Compound; Symmetry; Theory; Electron band mass [m₀]
Ga5ScN6; R3; DFT (PBE); 0.21